NaCu2Ag3Cl6 in C2
functional: DFT-PBEsol
hole effective mass (harmonic mean over directions): 1.306 m₀
frequency of the highest optical mode at Γ in the computed cell: 247.6 cm-1

YInF6 in Fm-3m
functional: DFT-PBEsol
remark: doubtful
hole effective mass (harmonic mean over directions): 3.874 m₀

AgBSe2 in C2/c, monoclinic
functional: r2SCAN+rVV10
remark: doubtful: it relaxed to a cell whose proportions differ from the given one's by over 8%
hole effective mass (harmonic mean over directions): 0.604 m₀

Be2GeSiP4 in I-4, tetragonal
functional: DFT (LDA)
hole effective mass (harmonic mean over directions): 0.275 m₀

CdZn3Ca2Se4Te2 in P1, triclinic
functional: MS-B86bl
hole effective mass (harmonic mean over directions): 0.336 m₀

BaRbBO3 in C2/m, monoclinic
functional: DFT-r2SCAN
remark: doubtful
hole effective mass (harmonic mean over directions): 3.903 m₀

SnMg2SiN4 in I-4, tetragonal
functional: DFT-r2SCAN
hole effective mass (harmonic mean over directions): 1.099 m₀
Voigt–Reuss–Hill shear modulus: 84.00 GPa
VRH Young's modulus: 214.1 GPa
C11: 237.8 GPa
C12: 104.4 GPa

Al4CdAs4S in R3m, rhombohedral
functional: DFT-PBEsol
hole effective mass (harmonic mean over directions): 0.278 m₀
Voigt–Reuss–Hill shear modulus: 34.43 GPa
VRH Young's modulus: 88.71 GPa
C11: 122.5 GPa
C12: 45.71 GPa

Sn3AlC3N in Pm, monoclinic
functional: DFT (LDA)
hole effective mass (harmonic mean over directions): 0.424 m₀

Cd3MgS2Te2 in Fmm2, orthorhombic
functional: DFT (LDA)
hole effective mass (harmonic mean over directions): 0.225 m₀

AuAgBr2Cl2 in P-1, triclinic
functional: rVV10
remark: doubtful: the gap is so narrow that the bands may be inverted
hole effective mass (harmonic mean over directions): 1.099 m₀

CdCsClBr2 in P2_1/m, monoclinic
functional: DFT-r2SCAN
remark: doubtful
hole effective mass (harmonic mean over directions): 5.131 m₀